DFT results

Task: estimate the r2SCAN, against HSE06's band edges result for the V_N defect in orthorhombic CaSiN2 in P212121, No. 19.
Answer: defect's donor level, below the conduction-band bottom 1.93 eV, defect's acceptor level, above the valence-band top 3.74 eV and defect's deepest level, from the nearer band edge 1.93 eV